Calculated properties

Task: estimate the LDA result for 2H-NbSe2 (space group P63/mmc) (+1% uniaxial strain along [11-20]).
Answer: density of states N(E) averaged over approximately E_F ± 0.2 eV 0.937 states/eV per atom, strain energy 0.785 meV per atom and uniaxial stress (+ tensile, − compressive) 1.228 GPa